compound, space group, functional, remark, me* [m_0]
Al₃GaAs₃Sb, R3m, GGA-PBEsol, -, 0.10
Ga₂PbS₂Se₂, Cccm, GGA-PBEsol, -, 0.34
Ag2CdGeTe4, I-4, r²SCAN, -, 0.05
MgNaSb, F4̄3m, r²SCAN, doubtful, 0.12
sodium tellurite, P321, r²SCAN, -, 1.07
CsRbH4P2, Pm, GGA-PBEsol, -, 0.72
InCsI₂, C2/c, r²SCAN, -, 0.61
SnGe₂SiSe₈, P4̄, GGA-PBEsol, -, 0.78
GaNa₃I₄, I4/mmm, r²SCAN, -, 0.30
ScInS2, R-3m, HSE, -, 0.67
PbCd₄S₃Se₂, Imm2, r²SCAN, -, 0.61
CN₂OS₂, P2₁2₁2₁, PBEsol+D3, doubtful: it relaxed to a cell whose proportions differ from the given one's by over 8%, 1.92
Ca3Sc4O9, R3, GGA-PBEsol, -, 2.11
Au₃Rb₂CsAs₂, R3̄m, GGA-PBEsol, -, 0.27
GaBNAs, Amm2, AK13, -, 0.61
Li₂RbSeCl, I4mm, DFT-LDA, -, 0.37
HfSeH₂, R3m, GLLB-SC, -, 0.34
GaAlAg₂S₄, I4̄, WC, -, 0.18
AlB₂AsPSb, Cm, HISS, doubtful, 0.43
RbK₃SeTe, R3m, GGA-PBEsol, -, 0.30
In₂ZnS₂Se₂, P1, HLE17, -, 0.25
Cs₂HSeI, P2₁/m, TASK, doubtful, 1.01
ZnCd₂Mg₃S₆, P4̄m2, r²SCAN, -, 0.24
PbSn₃Ba₂O₆, P1, GGA-PBEsol, -, 0.71
ordered Ba₀.₅Sr₀.₅Te, R3m, r²SCAN, -, 0.52
BiPb₂SbSe₅, Cm, MS-B86bl, -, 0.16
NiSe₆Br₂, P1̄, r²SCAN+rVV10, doubtful, 0.97
Al₃NP₂, P6₃mc, HLE17, -, 0.23
ordered YCl₁.₅I₁.₅, P6̄, GGA-PBEsol, -, 0.93
silver thiophosphate, P4̄3m, r²SCAN-L, -, 0.37
KGe₂H₃O₅, P1, HSE, doubtful, 0.52
CdMgCs₂As₂, P4̄m2, PBEsol+D3(BJ), -, 0.22